acetylacetonate release Ir(CH2CH)(acac)* → Ir(CH2CH)* + acac* on iridium (100), acac: acetylacetonate | r²SCAN+rVV10//rev-vdW-DF2 (remark: the same calculation in rev-vdW-DF2 missed its lab check) | Ea from the adsorbed reactant: 0.94 eV
cubic yttrium oxide, complex of substitutional Al on the Y site and an O vacancy (Al_Y–V_O), charge 0, on the Y site with 6 O at 2.25 to 2.33 Å, atom: Y with 5 O at 2.22 to 2.30 Å, 2.3 Å from the defect | HSE06 ΔSCF on r²SCAN geometries (remark: such values missed their lab check, which had only other elements) | Y 3d binding energy shift with respect to the corresponding site in the pristine bulk: -0.12 eV | Y 3d XPS chemical shift vs. the mean of all yttrium sites in the defect-free crystal: -0.15 eV
cubic ZnS (F-43m) with Cl at 6.25% of the S positions and a dopant density of 1.6 × 10²¹ /cm³, periodically repeated neutral dopants, lattice constants fixed at the undoped r2SCAN values, no SOC | LAK on r²SCAN geometries (remark: not checked against measurements) | doping-induced valence band edge shift (aligned at the host cores): -0.111 eV | band-unfolding weight of the VBM state: 94 % | Cl share of the VB edge: 1.3 % | ΔE_CBM (doped minus undoped, host cores aligned): -0.153 eV | fraction of spectral weight preserved at the conduction band edge: 98 % | percentage contribution of chlorine to the conduction band minimum (CBM): 3.1 %
α-cristobalite SiO2(101) with 4.9 single silanols per nm², reaction Ta-O-H* + SiH3(NiPr2) → Ta-O-SiH3* + HNiPr2 (next cycle's ligand exchange; following O-H* + TaCl5 → O-TaCl4* + HCl and then O-TaCl4* + H2O → O-TaCl3(OH)* + HCl and then O-TaCl3(OH)* + H2O → O-TaCl2(OH)2* + HCl and then O-TaCl2(OH)2* + H2O → O-TaCl(OH)3* + HCl and then O-TaCl(OH)3* + H2O → O-Ta(OH)4* + HCl; the grafted Ta is bonded to one O and one OH of the surface), 1.63 nm² cell | RPBE//r²SCAN+rVV10 (remark: r2SCAN+rVV10 missed its lab check on barriers; a barrierless path may exist; a higher saddle may lie on the way; the saddle covers only a later part of the step) | Ea from the initial state of the path: 0.14 eV | transition-state energy relative to the separated reactants: 0.28 eV | effective barrier with desorption included (largest climb from any state to a later one along the reaction path): 0.33 eV
wurtzite AlN (P63mc), Zr on Al's site, charge 0, spin 1/2, about Cs symmetry, nucleus: Zr with 5 N at 2.06 to 2.74 Å, part of the defect and with the most spin | hybrid DFT (HSE06) (remark: hardly checked against measurements for such a metal; much of the isotropic part may be the PAW potential's error; the isotropic part is numerically unsure by about 3 MHz; the orbital term is left out, and may be large; the isotropic part lacks core polarization) | isotropic ⁹¹Zr HFCC: 89.3 MHz
alpha-alumina, complex of substitutional Ga on the Al site and substitutional Ge on the Al site (Ga_Al–Ge_Al), charge 0, spin 1/2, about C3 symmetry, nucleus: O with 2 Al at 1.84 to 1.85 Å, 1 Ga at 2.05 Å and 1 Ge at 2.12 Å, 2.12 Å from the atom with the most spin, mean of 3 alike | hybrid DFT (HSE06) (remark: this charge is never the stable one) | ¹⁷O isotropic hyperfine coupling constant: -58.5 MHz | electron–nuclear dipolar coupling constant T for ¹⁷O (A∥ = A_iso + 2T): -10.5 MHz | quadrupolar coupling constant χ of oxygen-17: 2.38 MHz | quadrupole asymmetry parameter: 0.42 | atomic spin population (Voronoi partitioning): 0.064 electrons | integrated s spin density inside the atomic PAW sphere: 0.007 electrons
clean Cu2O(111), surface O atom (bonded to H, and to Si of the adsorbate; 2.0 Å above the adsorbate-free surface's top heavy atom) beside reacted SiH2(NHtBu)2 (split into C8H21N2Si (on Cu and O) and OH (with O from the slab, with no bond to the surface)), adsorbed at a surface density of 0.81 × 10¹⁴ per cm² | PBEsol ΔSCF on r²SCAN+rVV10 geometries (remark: its lab check passed, but had no case like this; another termination may be more stable; the surface is metastable, as it has a lower form; includes a rearrangement of the slab; other products may be lower) | BE(O 1s) relative to E_vac of the surface prior to adsorption (single-line experimental calibration): 536.87 eV | oxygen 1s core-electron binding energy shift (ΔCEBE) from the same level in the substrate: 0.87 eV
Si30C10O55H30 model of organosilicate glass (SiCOH) with a methyl-to-silicon ratio of 1:3, reaction Si-CH3 + H2S → Si-SH + CH4 of one molecule with one Si-CH3 bond, for one representative 1.84 Å Si–C bond, attacked Si coordinated by 3 O and 1 C, leaving C by 3 H and 1 Si, at 110°, 111° and 111° to the breaking bond | r²SCAN+rVV10 (remark: this method missed its lab check on reaction energies; the glass is a bond-switching model) | ΔG of reaction with the byproduct outgassed at 25 °C, 1 bar per gas: -0.50 eV | ΔG of reaction with the byproduct outgassed at 400 °C, 1 bar per gas: -0.44 eV | ΔG of reaction with the byproduct outgassed at 900 °C, 1 bar per gas: -0.36 eV
reaction Al(EtCp)Cl* → Al(EtCp)* + Cl* on Al-terminated Ni2Al3(10-11) | r²SCAN+rVV10//rev-vdW-DF2 (remark: the same calculation in rev-vdW-DF2 missed its lab check) | Ea from the adsorbed reactant: 0.20 eV
amorphous In-Ga-Zn oxide (In:Ga:Zn = 3:1:2), Zn atom (bonded to 4 O; 3.74 Å from the defect) at an O vacancy holding two H (charge 0; as two H on metals; the missing O was bonded to 2 In, 1 Ga and 1 Zn; nearest metals In at 2.0 Å, In at 2.2 Å, Ga at 2.3 Å, Zn at 2.8 Å and Ga at 3.3 Å) | HSE06 on r²SCAN geometries (remark: such values missed their lab check; a learned potential made the glass; includes a lasting rearrangement of the glass) | ⁶⁷Zn quadrupole coupling C_Q (eQV_zz/h): 23.0 MHz
Si(100)-(2×1), with one H on each dimer atom, etch step (*Si)2SiI2 + I(g) → (*Si)SiI3 + *Si• (I• breaking the Si-Si back bond; once the site has reacted with 1 HI), 1.18 nm² cell | HSE06-D3(BJ)//r²SCAN+rVV10 (remark: this method missed its lab check on barriers; a barrierless path may exist; a structure isn't fully relaxed; its electronic state is in doubt; semilocal DFT tends to lower or remove radicals' barriers) | intrinsic activation energy (relative to the adsorbed reactant): 0.32 eV | backward reaction barrier: 0.47 eV
reaction Ru(hfac)2(CO)2* → Ru(hfac)(CO)2* + hfac* on Ru(0001) precovered with 3.8 NH per nm², 1.59 nm² cell, hfac: hexafluoroacetylacetonate | harmonic transition-state theory on optB88-vdW//rev-vdW-DF2 (remark: the same calculation in rev-vdW-DF2 missed its lab check on clean surfaces' barriers; DFT didn't follow the whole path; may be too fast, as any rise to the separated fragments isn't counted) | lg(k_fwd/s⁻¹) at 200 °C: 6.5 | lg(k_fwd/s⁻¹) at 300 °C: 7.9 | lg(k_fwd/s⁻¹) at 400 °C: 8.8
a-Al2O3 on a-In3GaZn2O8, Ga atom (bonded to 4 O at 1.91 to 2.08 Å and 1 N at 2.04 Å; bonded to the added N; 1.0 Å into the amorphous In3GaZn2O8 from the interface) at an O vacancy with added N (charge +1; 0.1 Å into the amorphous In3GaZn2O8 from the interface) in a stack | HSE06 ΔSCF (remark: atoms' shifts narrowly missed their lab check; one small model of the interface) | Ga 2p binding energy shift with respect to the same atom without the defect: 0.19 eV
otherwise clean GaSb(110), reaction H2(g) + CH3* → H* + CH4(g) (exchange with a surface group; the molecule's H atom bonds to the surface group's C atom, and the rest of the molecule stays on the surface) at a surface Ga atom, a neighbouring Sb bears H, 1.58 nm² cell | transition-state theory on ωB97M-V//r²SCAN+rVV10 (remark: not checked against measurements) | log10 of the rate in s⁻¹ per unoccupied site for gas-phase reactant at 1 Torr crossing the barrier at 400 °C: -9.4 | log10 of the rate in s⁻¹ per unoccupied site for gas-phase reactant at 1 Torr crossing the barrier at 550 °C: -7.1 | log10 of the rate in s⁻¹ per unoccupied site for gas-phase reactant at 1 Torr crossing the barrier at 700 °C: -5.5
monoclinic hafnium oxide, complex of substitutional Ti on the Hf site and an O vacancy (Ti_Hf–V_O), lowest-energy structure taken separately for each charge | DFT (r2SCAN) (remark: not checked against measurements) | relaxation volume ΔV_rel of the +2 charge state, Fermi energy at the valence band edge: -5.2 Å^3 | relaxation volume for q = +2, EF at the CBM: -3.5 Å^3 | gradient of formation energy against tensile biaxial strain, (001) plane, charge +2, p-type limit (EF at VBM): 109 meV/% | strain sensitivity of the charged-state formation energy at the VBM, q = +2, uniaxial tensile stress along [100], signed per unit tensile strain: 66 meV/%
polar orthorhombic (Pca21) ZrO2 with Zn on 6.25% of the cation sites and Mo on 6.25% of the cation sites, stress-free, one quasi-random Zr28Zn2Mo2O64 cell, single domain, axis 1 the long one and 3 along the polarization as counted from fluorite | DFT (PBEsol) (remark: not checked against measurements) | piezoelectric charge coefficient (d33): -2.4 pm/V | piezoelectric charge coefficient (d31): -6.5 pm/V | piezoelectric charge coefficient (d32): -3.3 pm/V | piezoelectric charge coefficient (d15): -4.6 pm/V | piezoelectric charge coefficient (d24): 12.0 pm/V | thin-film piezoelectric coefficient d33,f along c, substrate-clamped: -5.23 pm/V
transition state of the gas-phase ligand exchange TaH3Cp2 + AlH3 → TaH4Cp + AlH2Cp, step 1 of 2 on the singlet surface | ωB97X-D3(BJ) | absolute value of the imaginary frequency: 119 1/cm | Ta–Al distance for the extra bond between the two reactants: 2.81 Å | Mayer bond index of the additional Ta–Al bond joining the two reactants: 0.44 | H–Al distance for the extra bond between the two reactants: 1.80 Å | Mayer bond index of the additional H–Al bond joining the two reactants: 0.40 | sum of Hirshfeld atomic charges Σq over the fragment from reactant 1: 0.15 e
reaction Rh(MeCp)(chd)* → Rh(chd)* + (MeCp)* on Rh(111) precovered with 7.6 O per nm², 1.57 nm² cell, chd: 1,3-cyclohexadiene | rev-vdW-DF2 (remark: this method missed its lab check on clean surfaces' barriers; the layer has a lower arrangement that the search missed; the search may have missed a lower arrangement of the layer; the clean surface's value is doubtful; it binds differently on the clean surface) | transition-state destabilization relative to the clean surface, both energies referenced to the gas (positive = less stable): 0.96 eV
surface-hydroxylated m-ZrO2(-111) (4.5 OH_br/nm²), Co atom (in C12H10Co2O6; bonded to 6 C and Co) of reacted dicobalt hexacarbonyl tert-butylacetylene (rearranged), adsorbed at a surface density of 0.75 × 10¹⁴ per cm² | r²SCAN on r²SCAN+rVV10 geometries (remark: other products may be lower) | ground-state QTAIM charge of Co: 0.57 e | final-state partial charge on Co from Bader analysis, including the charge of the core hole: 0.42 e | extra electrons in the adsorbate's Bader volumes with the core hole relative to the ground state (overestimate of charge transfer): 0.15
CuAl2 (copper dialuminide) (No. 140), unsupported 1.12-nm-thick nanosheet with (101) faces, made, 18-atomic-layer slab, both surfaces Al-terminated, unrelaxed spacing of 0.34 Å to the subsurface Cu layer, ordered H adlayer (4.3 atoms/nm²) on the top surface, T = 300 K, transport along [010] | DFT (r2SCAN) (remark: not checked against measurements; for the clean film: partly reconstructed from the ideal cut) | ballistic conductance normalized to the clean-film value in the same crystallographic direction: 0.831
Al2SbAs (No. 115), Mn at an interstitial site (Mn_i), alloy with ordered site occupancies | r²SCAN+rVV10 (remark: a lower state may be missing) | unpaired-spin count for q = +2: 5 | unpaired-spin count for q = +1: 4 | m_loc(Mn), q = +2, PAW-sphere projection: 4.22 μ_B | m_loc(Mn), q = +1, PAW-sphere projection: 3.67 μ_B
ScAl7N8 (No. 8), substitutional Pt on the Sc site (Pt_Sc), alloy with ordered site occupancies | hybrid DFT (HSE06) (remark: spin-orbit coupling matters here, and is left out; less sure for a partly filled d or f shell; the host's gap may be too narrow) | (2+/1+) level relative to the valence band maximum: 1.00 eV | (2+/1+) level's depth below the conduction band minimum: 4.35 eV | (1+/0) level relative to the valence band maximum: 1.83 eV | donor ionization energy (1+/0): 3.51 eV | acceptor ionization energy (0/1-): 2.99 eV | (0/1-) level's depth below the conduction band minimum: 2.36 eV
hexagonal La2O3(0001), originally bare, after O-to-Cl substitution of 0.8 O per nm² at 2 Cl per replaced O, 1.20 nm² supercell | r²SCAN+rVV10 | average Bader charge, before surface modification, on surface La atoms that receive 1 added Cl: 2.09 e | average Bader charge on surface La atoms with 1 added Cl, after surface modification: 2.08 e | pre-modification average La–O back-bond distance (bonds that remain unbroken) at surface La sites that bind 1 added Cl: 2.552 Å | mean La–O back-bond length after modification, intact back bonds of surface La bonded to 1 added Cl: 2.527 Å
reactant complex (RC) for the ligand-exchange reaction Zr(CH3)2Cl2 + Al(CH3)3 → Zr(CH3)3Cl + Al(CH3)2Cl in the gas phase, spin multiplicity 1 | PW6B95-D3(BJ)//ωB97X-D3(BJ) (remark: not checked against measurements) | ΔH(298 K) relative to separated reactants: -87.3 kJ mol⁻¹